{"formula": "m-HfO2", "case": "Co_i defect, charge -1, atom: O with 1 Co at 1.88 Å and 3 Hf at 2.07 to 2.18 Å, 1.9 Å from the defect", "xc": "DFT-r2SCAN", "ground-state partial charge on oxygen from Bader analysis [e]": -1.25, "Bader charge difference Δq of O (defective minus pristine crystal) [e]": 0.04}
{"formula": "hydroxylated (111)-oriented slab of bixbyite In2O3 with 3.4 bridged OH groups per nm²", "case": "surface O atom (bonded to H and In, and to Zn of the adsorbate; 0.8 Å above the adsorbate-free surface's top heavy atom) beside the adsorbed product of the step O-ZnEt* + H2O → O-Zn(OH)* + C2H6 (earlier: ZnEt2 binds at O-H and loses Et as C2H6), coverage 0.56 per nm²", "xc": "r2SCAN on r2SCAN+rVV10 geometries", "remark": "the product may have lower forms", "Bader effective charge of oxygen in the ground state [e]": -1.27, "final-state Bader charge of O, including the core-hole charge [e]": -0.80}
{"formula": "clean (0001) surface of hexagonal La2O3", "case": "surface O atom (bonded to 3 La, and to Hf of the adsorbate; 0.5 Å above the adsorbate-free surface's top heavy atom) beside intact adsorbed HfCp(NMe2)3, coverage 0.83 per nm²", "xc": "r2SCAN on r2SCAN+rVV10 geometries", "Bader effective charge of oxygen in the ground state [e]": -1.34}
{"formula": "rutile TiO2", "sg": "P4_2/mnm", "case": "Cr_Ti defect, charge +2, atom: O with 1 Cr at 1.69 Å and 2 Ti at 2.16 to 2.22 Å, 1.7 Å from the defect", "xc": "DFT-r2SCAN", "ground-state partial charge on oxygen from Bader analysis [e]": -0.89, "Bader charge difference Δq of O (defective minus pristine crystal) [e]": 0.28}